Zr2Cu4Te5S (space group Cm, No. 8), +4.5% equibiaxial strain in (001) by PET-OMAD-S (machine-learned potential) -> energy relative to the unstrained cell 24.88 meV/atom, mean in-plane stress, positive in tension 3.552 GPa
FePSe (space group P2_1/c, No. 14), uniaxially strained by +1.5% along [001], zero transverse strain by GAM (remark: doubtful: the gap is so narrow that the bands may be inverted) -> electron effective mass 2.19 m_e
cadmium chromium vanadium oxide (CdCr2VO6) (space group R3, No. 146), ordered R3 structure with 75% unlike-atom pairs by PBEsol -> volume 10.2 Å³/atom
WO3 (space group P-421m), +1.5% biaxial strain in the (110) plane by r2SCAN -> calculated smallest direct gap 1.433 eV [experiment: unstrained WO3 (P21/c): smallest direct gap 3.5 eV (direct optical gap, photoelectrochemical)]